Computed values

1. model SiOCH: methylated a-SiO2, 2.8 Si-CH3 nm⁻², 1.4 OH nm⁻², reaction C2F3O2* + H2 → CF3COOH + H* at a full inhibitor layer of CF3COOH (bound by CF3COOH + OH* → C2O2F3* + H2O; 0.7 per nm²), 1.45 nm² slab cell, gas phase at 10 Pa: transition-state theory on optB88-vdW//r²SCAN+rVV10 (remark: r2SCAN+rVV10 missed its lab check on layers' densities and losses; one patch of a glass that a learned potential made; the slab may have a lower form) Arrhenius activation energy of the reaction from the adsorbed state (250 °C) 1.87 eV, log10 of the rate constant of the reaction from the adsorbed state in s⁻¹ (250 °C) -9.0, log10 of the reverse rate constant in s⁻¹ (250 °C) 2.3, log10 of the reaction probability per collision (250 °C) -20.5